| crystal | space group | case | method | remark | volume per atom [Å³ per atom] |
|---|---|---|---|---|---|
| SnAg$_3$Au$_3$In$_5$ intermetallic | P3m1 | - | DFT-HSE06 | - | 22.9 |
| Cd$_3$MgS$_2$Te$_2$ | Pmm2 | biaxially strained by +1.6% in the (100) plane | DFT-PBEsol | - | 29.2 |
| HfTiGe2O8 | Imm2 | +1.5% biaxial strain in the (001) plane | DFT-HSE06 | - | 10.6 |
| Co$_5$Ni$_6$Al intermetallic | Immm | - | DFT-PBEsol | - | 10.6 |
| ZrPdHg$_2$ intermetallic | P4/mmm | - | DFT-r2SCAN | - | 19.9 |
| Co$_2$MnGa intermetallic | P4/mmm | P4/mmm starting geometry (form 1) | SevenNet-l3i5 (machine-learned potential) | doubtful: it relaxed to a cell whose proportions differ from the given one's by over 8% | 11.8 |
| lithium sodium fluoride LiNa$_2$F$_6$ | P321 | - | SevenNet-l3i5 (machine-learned potential) | doubtful: it relaxed to a cell whose proportions differ from the given one's by over 8% | 12.4 |
| yttrium nickel boride YNi$_4$B | P6/mmm | biaxially strained by -0.5% in the (0001) plane | SevenNet-l3i5 (machine-learned potential) | - | 12.4 |